Computed values

Task: estimate the RPBE//rev-vdW-DF2 result for H atom transfer from adsorbed CH₂NH₂ to the Si-terminated NbSi₂(101̄2) surface, leaving CHNH₂* (remark: not checked against measurements; the surface itself rearranges).
Answer: reaction energy E_rxn, non-interacting separate adsorbates 0.40 eV

Task: estimate the r2SCAN+rVV10//rev-vdW-DF2 result for the reaction Ir(CH2CHCHCH2)* → Ir* + CH2CHCHCH2* on Ir(111) (remark: this method puts whole depositions too far uphill).
Answer: reaction energy E_rxn, non-interacting separate adsorbates 0.41 eV

Task: estimate the r2SCAN+rVV10 result for the reaction Ru(PhEt)(Et-chd) → RuC8H12* + C8H10* (Ru(PhEt)(Et-chd) = (1-ethyl-1,4-cyclohexadiene)(ethylbenzene)ruthenium) on a-Ta₂O₅ with an OH site density of 4.7 sites/nm² (1.27 nm² cell) (remark: not checked against measurements; one patch of a glass that a learned potential made; the slab has a lower form).
Answer: reaction energy with the products still adsorbed and the surface annealed, referenced to the separated reactants -0.42 eV

Q: What does rev-vdW-DF2 give for CHCHCH₂O(a) → CCHCH₂O(a) + H(a) on the Co(0001) facet (remark: not checked against measurements)?
A: The reaction energy E_rxn, non-interacting separate adsorbates is -0.29 eV.

Q: What does PBE0-D3(BJ) on r2SCAN+rVV10 geometries give for the reaction Si-OH + HCl → Si-Cl + H2O of one molecule with one Si-OH bond in a-SiO₂ with OH:Si = 1:6 (Si₃₆O₇₅H₆ cell) (at one 1.62 Å bond picked as typical, with the attacked Si bonded to 4 O, and the leaving O to 1 H and 1 Si at an angle of 114° to the bond) (remark: the same calculation in r2SCAN+rVV10 missed its lab check on reaction energies; the glass is a bond-switching model)?
A: The E(reacted glass) + E(gas-phase by-product) − E(pristine glass) − E(gas-phase reactant) is 0.24 eV.

Q: What does rev-vdW-DF2 give for the reaction CHC* → CH* + C* on Rh(111) (remark: not checked against measurements)?
A: The reaction energy E_rxn, non-interacting separate adsorbates is -0.45 eV.

Task: estimate the r2SCAN+rVV10//rev-vdW-DF2 result for SiI₃N(CH₃)₂(a) → N(CH₃)₂(a) + SiI₃(a) at the Si-terminated WSi₂(112) surface, tetragonal polymorph (remark: not checked against measurements).
Answer: reaction energy E_rxn, non-interacting separate adsorbates -1.27 eV

Task: estimate the rev-vdW-DF2 result for the reaction CHCHC(C)O* + O* → CCHC(C)O* + OH* on Mo(321) (remark: not checked against measurements).
Answer: reaction energy E_rxn, non-interacting separate adsorbates 0.45 eV

Q: What does r2SCAN+rVV10//rev-vdW-DF2 give for the reaction CH3NH2* → CH2NH2* + H* on Co/Si-terminated CoSi(100) (remark: not checked against measurements; the slab's lower magnetic state isn't used)?
A: The reaction energy E_rxn, non-interacting separate adsorbates is 0.36 eV.

Q: What does rev-vdW-DF2 give for SiCl₃CH₃_ads → SiCl₂CH₃_ads + Cl_ads on silicon-terminated TiSi₂(111) with the C54 structure (remark: not checked against measurements)?
A: The reaction energy E_rxn, non-interacting separate adsorbates is -0.45 eV.

Q: What does optB88-vdW//rev-vdW-DF2 give for the surface reaction SiCl₃CH₂CHCH₂_ads → CH₂CHCH₂_ads + SiCl₃_ads on NiSi₂(111), Si termination (remark: not checked against measurements)?
A: The reaction energy E_rxn, non-interacting separate adsorbates is -0.40 eV.

Task: estimate the rev-vdW-DF2//r2SCAN+rVV10 result for the reaction O-[C4H12NSi]* + HfCl4 → O-HfCl3* + [C4H12NSi]Cl* at a full inhibitor layer of (dimethylamino)trimethylsilane (bound by SiMe3(NMe2) → SiC4H12N* + CH3*; 0.9 per nm²) on bare amorphous Al2O3 (1.11 nm² cell) (remark: not checked against measurements; one patch of a glass that a learned potential made).
Answer: E(adsorbed products) − E(separated reactants) -1.06 eV